First-principles data

With G0W0 from r²SCAN, we obtain for Ba2PbTiO6 (Fm-3m) (start: r²SCAN, carriers: electrons) an electron mass by G0W0, in the lightest direction of 0.39 mₑ, an electron mass by G0W0, in the heaviest direction of 0.39 mₑ, an assured density-of-states mass of the electrons by G0W0 of 0.80 mₑ, a complexity factor of the electrons by G0W0 of 2.9 and an assured complexity factor of the electrons by G0W0 of 2.9.
Calculations on Mn2Cu10S7 (Cc) with r²SCAN yield a volume of 15.9 Å³ per atom.
With r²SCAN+rVV10, we obtain for NO2F (Fmm2) a shear modulus of 5 GPa and a Young's modulus of 13 GPa.
Calculations on FePbCs4O6 (Amm2) with r²SCAN+U yield a formation energy of -1.45 eV per atom.
Calculations on LaPo (Fm-3m) with r²SCAN, from the optical spectrum yield a plasma energy of the free electrons of 4.64 eV.
With r²SCAN+D4, we obtain for HfS2 (P63/mmc) a volume of 22.7 Å³ per atom.
Calculations on the Al2Pd2Ba(103) surface (I4/mmm) with r²SCAN yield a work function of 3.32 eV.
Calculations on Mo8ZrO26 (P-1) with r²SCAN yield an electronic permittivity of 5.41.
Calculations on Ga2AgSi2As5 (Cc) with r²SCAN yield a lattice thermal conductivity in its best direction at 300 K by the Boltzmann equation in r2SCAN of 9.33 W/(m K) and a share of the lattice thermal conductivity in r2SCAN at 300 K that is left in grains of 50 nm of 31 %.
With r²SCAN, we obtain for Nb3ScO6 (P6322) a volume of 12.1 Å³ per atom.
Measurements on SiO2 (phase not stated) find a band gap of 9.0 eV (300 K). With HSE06, we obtain for SiO2 (Ibam) a calculated band gap of 7.62 eV.
With r²SCAN+rVV10, we obtain for Ag3Ru4Te8SBr (Pmn21) a density of 8.09 g/cm³, an energy above competing phases of 88 meV/atom, a cohesive energy of 3.88 eV/atom and a states at Fermi level of 0.10 per eV per atom.